Simulation summary

We ran PBEsol on the AlMo (110) surface (space group Fd-3m) (d_slab = 6.5 Å) and found that its electronic density of states near the Fermi level (within about 0.2 eV) is 0.753 states/eV per atom.

When Ge substituting for P (site 1 of 3) in Ga2Al6N5P3 (space group Cm) (1 in 9) is calculated with HSE06, the electronic density of states near the Fermi level (within about 0.4 eV) is 0.064 states/eV per atom.